First-principles data

Formula; System; Method; Bond order (Wiberg) of the Si–O linkage to the departing fragment; IAO partial charge of the central Si [e]; IAO-derived partial atomic charge on the O being displaced [e]
second intermediate in the cleavage of the Si–O bond of the SiO2 cluster model SiF3-OSi(OH)3 by NH2O⁻ in aqueous solution; "3 further explicit waters, etchant at 1 mol/L, associative path; at this point: adduct"; ωB97M-V/SMD//B3LYP-D4; 0.53; 1.93; -1.03
second intermediate in the aqueous cleavage of the Si-O bond of Si(OSiH3)F2-OSiH3 (a cluster model of SiO2) by water (helped by acetic acid); "3 further explicit waters, etchant at 1 mol/L, associative path; at this point: adduct"; ωB97M-V/SMD//B3LYP-D4; 0.66; 1.94; -1.01